Simulation summary

We ran LAK on r²SCAN geometries on an In atom (neighbours O at 2.11, 2.12, 2.12, 2.20, 2.26 and 2.34 Å; nearest metal In at 3.16 Å; 4.02 Å from the defect) at an O vacancy holding two H (charge +1; as one H on metal and a hydroxyl; the missing O was bonded to 1 In and 2 Ga; nearest metals Ga at 2.0 Å, Ga at 2.2 Å, In at 2.3 Å, Zn at 2.9 Å and Zn at 3.0 Å) in glassy InGaZnO4 (remark: not checked against measurements; a learned potential made the glass; it may ionize in a larger cell; the isotropic part lacks core polarization; this form is never the stable one in HSE06) and found that its isotropic part of the ¹¹⁵In hyperfine tensor is 133 MHz, its ¹¹⁵In A-tensor principal value (smallest by absolute value) is 131 MHz, its ¹¹⁵In hyperfine coupling tensor principal component (intermediate in magnitude) is 132 MHz and its largest-magnitude principal value of the ¹¹⁵In hyperfine tensor is 137 MHz.